{"compound": "TiMoCu", "space_group": "P4/nmm", "system": "(100) facet, d_slab = 4.7 Å", "method": "DFT-PBEsol", "electron work function [eV]": 3.87}
{"compound": "Ti4CoNiAl5", "space_group": "Pm", "method": "DFT-r2SCAN", "S-wave velocity of the polycrystalline material [km s⁻¹]": 4.252, "Θ_D (elastic) [K]": 565.5}
{"compound": "Tl2ReCl6", "space_group": "Fm-3m", "system": "(111) surface, 22.5 Å film", "method": "DFT-PBEsol", "remark": "not the ground state", "maximum spin magnetic moment on a single atom [Bohr magnetons]": 1.872}
{"compound": "Zn2Sn2PBi3", "space_group": "C2", "method": "DFT-r2SCAN", "remark": "doubtful: it includes the strain energy of another functional's geometry", "E_form [eV atom⁻¹]": -0.01}
{"compound": "La2AgCu", "system": "slab cut parallel to the (110) plane, ≈8-Å-thick layer", "method": "DFT-PBEsol", "calculated band gap [eV]": 0.00}
{"compound": "PdBi2MnO6", "space_group": "R3", "system": "substitutional Fe on the Mn site, 1 out of 4", "method": "DFT-r2SCAN", "remark": "not the ground state; doubtful: the cells may be in different spin or electronic states, so their differences needn't come from the stated change", "total spin magnetic moment of the cell [Bohr magnetons]": 17}
{"compound": "ordered In0.75Al0.25As0.25Sb0.75", "space_group": "P3m1", "system": "substitutional S on the As site, 1 out of 4", "method": "DFT-PBEsol", "ΔE_sub [eV]": -0.11}
{"compound": "C40 tantalum disilicide", "system": "(11-20) facet, d_slab = 7.9 Å", "method": "DFT-HSE06", "electron work function [eV]": 4.30, "expt.": "TaSi2 (P6222): work function 4.71 eV (298 K)"}